Simulation summary

At the RPBE on r2SCAN+rVV10 geometries level, the Ru/o-Hf₀.₅Zr₀.₅O₂/Ru stack in short circuit ((111)-oriented Pca2_1 film, (0001)-oriented metal) (6 cation planes thick, ordered alloy, hcp Ru strained to fit the film, abrupt single-domain model, polarization counted from cubic fluorite, polarized from bottom to top, with one added H atom just above cation plane 1 from the bottom (by its place in the cubic fluorite), one per 45 Å², neutral cell) (remark: not checked against measurements) shows a formation energy of the added H (relative to H2 at 0 K, uncorrected) of 0.72 eV. At the r2SCAN+rVV10 level, the reaction Si-Si + HCl → Si-Cl + H-Si of one molecule with one Si-Si bond in non-crystalline SiC hydrogenated to 42 at.% H (cell formula Si₄₀C₄₄H₆₀) (one typical site, d(Si–Si) = 2.39 Å, attacked Si coordination 1 H + 2 C + 1 Si, leaving Si coordination 2 C + 2 Si, angles to the bond at the leaving atom 95°, 115°, 130°) (remark: not checked against measurements; the glass is a bond-switching model) shows a reactant complex energy with respect to the isolated molecule and the empty glass of 0.38 eV.